Simulation summary

tetragonal Cr7Ge (I4/mmm) was studied in SOGGA11, where its density of states within about 0.2 eV of the Fermi level equals 0.827 states/eV per atom and its largest spin moment on one atom equals 0.000 μB.
orthorhombic Y4IrTe3 (Cmmm) was studied in DFT (PBEsol), where its density of states within about 0.2 eV of the Fermi level equals 0.664 states/eV per atom.